According to MS1, triclinic YBrClI (P-1, no. 2) has a calculated smallest direct gap of 3.095 eV.
At the MACE-MPA-0 (machine-learned potential) level, monoclinic Ag3NiRh2 (C2/m, no. 12) shows a volume of 15.4 Å³/atom.
According to hybrid DFT (HSE06), a free-standing 2D crystal of GeInGaTe4 (cell parameters taken from GeBiGaTe4) has a calculated band gap of 0.00 eV.
According to hybrid DFT (HSE06), Cu2HfP2 (P-3m1) (-1.5% biaxial strain in the (0001) plane) has a calculated band gap of 0.00 eV.
At the DFT (PBEsol) level, Al2SnTe (I-42d) (remark: doubtful) shows a mean electron effective mass of 0.17 m_e.
According to DFT (PBEsol), IrAg2CuAl4 (P3m1) (+0.5% biaxial strain in the (0001) plane) has a density of states within about 0.2 eV of the Fermi level of 0.229 states/eV per atom, an energy relative to the unstrained cell of 0.481 meV/atom and a mean in-plane stress, positive in tension of 1.217 GPa.
According to r2SCAN+D3(BJ), trigonal AlAsSiS (P3m1, no. 156) (under biaxial strain of -1% in the (0001) plane) has a volume of 22.1 Å³/atom.
At the r2SCAN-L level, tetragonal In3Ni4MgCa2 (P-4m2, no. 115) shows a density of states within about 0.2 eV of the Fermi level of 0.611 states/eV per atom.
At the hybrid DFT (HSE06) level, tetragonal Ru2BaSiP (I4mm, no. 107) shows a density of states within about 0.2 eV of the Fermi level of 0.319 states/eV per atom.
According to DFT (PBEsol), SnPdTe3Se (P3m1) has a calculated band gap of 0.00 eV.
According to PBEsol+U+SOC, Li3UO4 (I4/mmm) has a largest spin moment on one atom of 0.858 μB and a largest orbital moment on one atom, in size of 1.053 μB.
At the DFT (PBEsol) level, tetragonal AlCuMg2Te4 (I-42m, no. 121) shows a mean electron effective mass of 0.14 m_e.
According to DFT (r2SCAN), B2PSb (Pmc21) has a volume of 14.6 Å³/atom.
According to DFT (PBEsol), rhombohedral Ni9LaMg2 (R-3m, no. 166) has a density of states within about 0.4 eV of the Fermi level of 1.104 states/eV per atom.
According to rVV10, TiPtS2Se2 (P-3m1) has a formation energy of -0.85 eV/atom.
According to mBJ, cubic Tl2MoNaF6 (Fm-3m, no. 225) has a largest spin moment on one atom of 2.624 μB.